Calculated properties

KCuSe2 [P4/mbm]
functional: DFT (r2SCAN)
total magnetic moment per atom: 0.0 μ_B/atom

LuIrIn [P-62m], (11-21) surface
functional: DFT (r2SCAN)
CH4 adsorption energy ΔE_ads in the molecular state from r2SCAN: -0.18 eV

InCl [Ibam]
functional: r2SCAN+rVV10
computed band-gap energy: 1.4 eV

Ge2ClF3 [P213]
functional: hybrid DFT (HSE06)
computed smallest direct band-gap energy Eg,dir: 5.03 eV
computed Eg^SOC: 4.92 eV

Ag2CdSnTe3S [Cm]
functional: r2SCAN+rVV10
ΔEf: -0.3 eV/atom

SrLa12Sn2TcO24 [R3]
functional: DFT (r2SCAN)
shear modulus: 37 GPa
Young's modulus: 100 GPa

K3VO4 [P213]
functional: DFT (r2SCAN)
crystal density: 2.73 g/cm^3
energy above the lowest-energy combination of other phases: 17 meV per atom
atomization energy per atom: 4.68 eV/atom

ThSiO4 [P21/c], Cu_i
functional: the study of a defect (r2SCAN, against HSE06's band edges)
defect formation enthalpy at mid-gap EF under the growth conditions most favourable to the defect: 2.44 eV
formation energy of interstitial Cu at mid-gap, referenced to elemental Cu: 2.44 eV

NaCa6O6(O2) [P4/nmm]
functional: r2SCAN+U
volume per atom: 13 A^3/atom

RhSn [P213], (110) surface
functional: DFT (r2SCAN)
surface energy per unit area: 1.1 J/m²

AsSe2 [C2], H_i
functional: the study of a defect in DD-RSH-CAM (with r2SCAN+rVV10's lattice and size correction)
donor ionisation energy EC − ED calculated with DD-RSH-CAM: 0.81 eV
DD-RSH-CAM acceptor transition level of the defect relative to the valence band maximum: 1.06 eV
DD-RSH-CAM depth of the defect's deepest level from the nearer band edge: 0.81 eV
formation energy of interstitial H⁺ with the Fermi level at the valence band maximum (DD-RSH-CAM, H2 gas reference): 0.47 eV

Re8Al9Ge7 [P4mm], interstitial H
functional: DFT (r2SCAN)
binding energy Eb of one inserted H atom: -0.09 eV
ΔV on adding one H atom: 2.5 Å3
change in total magnetic moment of the cell on adding one H atom: 0.00 μB